α-cristobalite SiO2(101) slab bearing 4.9 single silanols (≡Si-OH) per square nanometer of surface, gain peak (mostly the O-H stretch of OH bonded to Si; the higher in wavenumber of 2 such) in the infrared difference spectrum (after less before, reacting groups only, field normal to the surface, 20 cm-1 line width) of the step O-Hf(C5H5)(NMe2)2* → O-HfH(C5H5)(NMe2)* + MeN=CH2 (earlier: HfCp(NMe2)3 binds at O-H and loses NMe2 as HNMe2), A_cell = 1.6 nm²
functional: r2SCAN+rVV10
remark: not checked against measurements; the product may have lower forms
gain in integrated IR intensity per cell, taken as that of one line of matching height: 220 km/mol

clean Si(001)-(2×1) surface, gain peak (mostly the P-H stretch of PH2 bonded to Si) in the infrared difference spectrum (after less before, reacting groups only, field normal to the surface, 20 cm-1 line width) of the step PH3(g) → PH2* + H* (at the two atoms of one dimer (bare Si and bare Si)), A_cell = 2.4 nm²
functional: r2SCAN+rVV10
remark: not checked against measurements; this method's intensities are noisy on Si and Ge, and weak ones by twofold or more; the product may have lower forms
gain in integrated IR intensity per cell, taken as that of one line of matching height: 2.9 km/mol